r2SCAN+SOC predicts that NH4NaLi2(SO4)2 (C2, #5) has a valence-band spin splitting of 1 meV and a CB spin splitting of 0.00 meV.

DFT (r2SCAN) predicts that Ni4CuAl2 (P21/m, #11) has an EFG V_zz (Cu) of -0.91 ×10²¹ V/m², an electric field gradient asymmetry η at the copper nucleus of 0.83, an absolute value of the nuclear quadrupole coupling constant of copper of 4.82 MHz and a frequency of the uppermost Cu NQR line of 2.67 MHz.

DFT (r2SCAN) gives Y4CoAg3 (P4/mmm, #123) an elastic shear modulus of 32.0 GPa, a modulus of elasticity of 83.6 GPa, a Poisson coefficient of 0.31, a density ρ of 6.73 g cm⁻³, a bulk modulus of 72.2 GPa and an A^U of 0.10.

DFT (r2SCAN) predicts that ScMgB4 (Immm, #71) has a ⟨ε_2^inter⟩ (800–2500 nm) of 13.